Computed values

## ScCsTe2 (#194)
DFT-PBEsol results
Debye temperature from elastic constants: 191.4 K

## In4B2Sb3As3 (P-4m2)
DFT-PBEsol results
Debye temperature from elastic constants: 232.1 K

## AgSeO3 (#11)
DFT-PBEsol results
Debye temperature from elastic constants: 344.8 K

## Ni3ZrGe2Si2 (#6)
DFT-HSE06 results
Debye temperature from elastic constants: 383.1 K

## VLaSrO4 (#107)
SevenNet-0 (machine-learned potential) results
Debye temperature from elastic constants: 439.7 K

## NbAs2 (#12), started as C2
MACE-MPA-0 (machine-learned potential) results
Debye temperature from elastic constants: 402.7 K

## Mg3Hg3Se2Te4 (P3m1)
DFT-r2SCAN results
Debye temperature from elastic constants: 165.4 K

## BaYO6I (P312)
DFT-r2SCAN results
Debye temperature from elastic constants: 334.8 K

## Pt5Ta (#12)
DFT-PBEsol results
Debye temperature from elastic constants: 304.4 K

## VTi3C3 (#63)
DFT-PBEsol results
Debye temperature from elastic constants: 779.0 K

## In2TlKCl4 (#10)
DFT-r2SCAN results
Debye temperature from elastic constants: 134.0 K

## TiLa2SrO6 (#148), on the lattice of SrLa2SnO6
DFT-PBEsol results
Debye temperature from elastic constants: 390.4 K

## Al2ScInN4 (#156)
DFT-PBEsol results
Debye temperature from elastic constants: 541.0 K

## ZnCa2O3 (#164)
DFT-PBEsol results
Debye temperature from elastic constants: 478.5 K

## Ag5Eu4Sr (#123)
DFT-PBEsol results
Debye temperature from elastic constants: 172.4 K

## AlB2-type TaB2
r2SCAN+rVV10 results
Debye temperature from elastic constants: 651.2 K
measured: Debye temperature = 545 K

## TaLaP2 (#166)
DFT-PBEsol results
Debye temperature from elastic constants: 356.8 K

## TiHfO4 (#65), on the lattice of HfGeO4
DFT-r2SCAN results
Debye temperature from elastic constants: 503.5 K

## Sc5In3 (P63/mcm)
MACE-MPA-0 (machine-learned potential) results
Debye temperature from elastic constants: 302.6 K

## AlFe5Mn2 (#139)
DFT-PBEsol results
Debye temperature from elastic constants: 491.3 K

## Al4NPAs2 (#115)
BEEF-vdW results
Debye temperature from elastic constants: 482.3 K

## Rh2MnMg (#225)
DFT-PBEsol results
remark: not the ground state
Debye temperature from elastic constants: 381.1 K

## Sc2SnSb (Cmcm)
DFT-PBEsol results
Debye temperature from elastic constants: 285.3 K

## SnSr2Ba2S5 (#1), P1 order with 56% unlike pairs
PET-OMat-S (machine-learned potential) results
Debye temperature from elastic constants: 257.1 K